Q: What does r2SCAN+rVV10 give for anatase TiO2 (101) (bulk I41/amd, free-standing slab, 6 cation layers) (adsorbate-free (2 × 1) surface unit cell) (remark: the same calculation in HSE06 missed its lab check; the k-mesh can miss a band edge)?
A: The ionisation energy (from the bulk band edge, mean of both faces) is 7.74 eV.

Q: What does r2SCAN+rVV10 give for a c-ZrO2 (111) slab in vacuum (Fm-3m, 8 cation layers) (clean surface, symmetry-constrained) (remark: the same calculation in HSE06 missed its lab check; keeps its phase only while its symmetry is held; the k-mesh can miss a band edge)?
A: The ionisation energy (from the bulk band edge, mean of both faces) is 7.18 eV.